Computed values

- trigonal Ru2Pt [P-3m1]: PBEsol Debye temperature from elastic wave velocities 455.4 K